Computed values

r2SCAN predicts that Y5AgS8 (yttrium silver sulfide) (I-4) has a r2SCAN gap without the coupling of 1.98 eV. r2SCAN gives C18H19NO2 (P-1) a r2SCAN gap without the coupling of 3.39 eV. r2SCAN predicts that N2 O1 Zr2 (Cm) has a r2SCAN gap without the coupling of 1.98 eV. r2SCAN predicts that C10H10ClFN2OS (P-1) has a r2SCAN gap without the coupling of 2.91 eV.